AgZn3ScSe5 (space group P3m1) was studied in r2SCAN+rVV10, where its calculated smallest direct band-gap energy E_g,dir equals 1.67 eV.

Th2TiWN6 (space group #225) was studied in HSE06, where its calculated smallest direct band-gap energy E_g,dir equals 0.46 eV.